Calculated properties

r2SCAN meta-GGA run on Fe2Sb3As (Pm) finished: mean atoms-in-molecules (AIM) basin volume for Fe = 12.8 Å3, mean atoms-in-molecules (AIM) basin volume for Sb = 24.1 Å3, mean atoms-in-molecules (AIM) basin volume for As = 21.3 Å3
r2SCAN meta-GGA run on Sr3Ga3Al8 (Immm) finished: interband contribution to ε2 at 0.5 eV = 93, interband contribution to ε2 at 0.75 eV = 43, interband contribution to ε2 at 1 eV = 35, interband contribution to ε2 at 1.25 eV = 26, interband contribution to ε2 at 1.5 eV = 26, interband contribution to ε2 at 2 eV = 28
r2SCAN + SOC run on PdSeBr2 (P-1) finished: energy separation of the spin-split valence bands = 0.00 meV, valence-band spin-splitting constant = 0.00 eV Å, conduction band spin-splitting energy = 0.00 meV, linear spin-splitting coefficient of the conduction band = 0.00 eV Å
r2SCAN meta-GGA run on Fe7Al4Ge6 (Im-3m) finished: nearest-neighbour Fe–Ge distance = 2.33 angstrom, nearest-neighbour Fe–Al distance = 2.72 angstrom